With r2SCAN ΔSCF, we obtain for a Zn atom (with a share of the trapped electrons; neighbours O at 1.99, 2.01 and 2.09 Å; nearest metal Ga at 2.40 Å; 1.73 Å from the defect) at an O vacancy (charge 0; the missing O was bonded to 1 Ga and 3 Zn; nearest metals Ga at 1.4 Å, Zn at 1.7 Å, Zn at 2.0 Å, Zn at 2.3 Å and Zn at 3.4 Å) in amorphous Ga-Zn oxide (Ga:Zn = 1:5) (remark: not checked against measurements; a learned potential made the glass) a ΔBE(Zn 2p) relative to the Zn mean in the defect-free film of 0.02 eV. With r2SCAN ΔSCF, we obtain for a Zn atom (with a share of the trapped electrons; neighbours O at 2.00, 2.00, 2.23 and 2.39 Å; nearest metal Ga at 2.33 Å; 2.39 Å from the defect) at interstitial H (charge -1; as a hydroxyl; nearest metals Zn at 2.4 Å, Ga at 2.5 Å, Zn at 2.6 Å, Ga at 2.6 Å and In at 3.1 Å) in a-InGaZnO (In:Ga:Zn = 1:4:1) (remark: not checked against measurements; a learned potential made the glass; metals trap two of the electrons, and in HSE06 such forms are almost never as stable as charge +1; includes a lasting rearrangement of the glass; without the cell's charged background, about 0.2 eV higher per unit of positive charge) a ΔBE(Zn 2p) relative to the Zn mean in the defect-free film of -0.11 eV.